Formula & Symmetry & Functional & Electronic density of states near the Fermi level (within about 0.2 eV) [states/eV per atom] \\
\hline
MoReS4 & Cm & LDA (VWN) & 0.437 \\